Simulation summary

DFT-r2SCAN run on Ac2BiO2 (I4/mmm) finished: compression modulus = 58 GPa
DFT-r2SCAN run on Hf7B10N2 (P-3m1) finished: compression modulus = 261 GPa
DFT-r2SCAN run on BaLaS2 (R-3m) finished: compression modulus = 62 GPa
r2SCAN+U run on Mg13Mn14O42 (R-3) finished: compression modulus = 163 GPa
r2SCAN+rVV10 run on La4YON4 (R-3m) finished: compression modulus = 140 GPa
DFT-r2SCAN run on LiMg4CrF12 (P21212) finished: compression modulus = 94 GPa
DFT-r2SCAN run on Li2Zn5As4 (P-42m) finished: compression modulus = 64 GPa
DFT-r2SCAN run on Th2ZrN3 (P-3m1) finished: compression modulus = 201 GPa
DFT-r2SCAN run on Sm4Re3Al5 (P21) finished: compression modulus = 105 GPa
DFT-r2SCAN run on Mo5As2P4 (P-6m2) finished: compression modulus = 181 GPa
r2SCAN+rVV10 run on Ge2NbOF7 (Pc) finished: compression modulus = 24 GPa
DFT-r2SCAN run on Rh3AgSn2 (C2/m) finished: compression modulus = 172 GPa
r2SCAN+rVV10 run on Ti2MoTe2S4 (P21/m) finished: compression modulus = 40 GPa
DFT-r2SCAN run on AgZn3GaS5 (P1) finished: compression modulus = 74 GPa
DFT-r2SCAN run on Ba2Ag2O5 (P42/m) finished: compression modulus = 75 GPa
DFT-r2SCAN run on YbNi2As2 (P4/nmm) finished: compression modulus = 121 GPa
DFT-r2SCAN run on CaCu15ZnGa15Te32 (P1) finished: compression modulus = 53 GPa
r2SCAN+rVV10 run on In2SiS3 (P-1) finished: compression modulus = 19 GPa
DFT-r2SCAN run on NaCl-type PaAs finished: compression modulus = 123 GPa
DFT-r2SCAN run on Sc4Ti9C11 (C2/m) finished: compression modulus = 183 GPa
r2SCAN+rVV10 run on RaSnO3 (P63/mmc) finished: compression modulus = 137 GPa
DFT-r2SCAN run on La2Au5Ge3 (Ibam) finished: compression modulus = 107 GPa
DFT-r2SCAN run on BaCaPd4Si4 (Pmma) finished: compression modulus = 86 GPa
DFT-r2SCAN run on Ta3Co16 (P63/m) finished: compression modulus = 204 GPa
r2SCAN+rVV10 run on Ba2Sr2ZrW3O6N6 (Amm2) finished: compression modulus = 149 GPa
r2SCAN+rVV10 run on Cd4ZnBe3S8 (Pc) finished: compression modulus = 77 GPa
r2SCAN+rVV10 run on BaLa3Sb3 (R3c) finished: compression modulus = 47 GPa
DFT-r2SCAN run on Mg3Hf5O13 (R-3) finished: compression modulus = 191 GPa
r2SCAN+U run on CuMg4O5 (I4/m) finished: compression modulus = 164 GPa
r2SCAN+rVV10 run on Mg4SnAs4 (Pnma) finished: compression modulus = 54 GPa
r2SCAN+rVV10 run on Bi2Sb2S3 (R-3m) finished: compression modulus = 36 GPa
r2SCAN+U run on Ni(IO3)2 (P21) finished: compression modulus = 39 GPa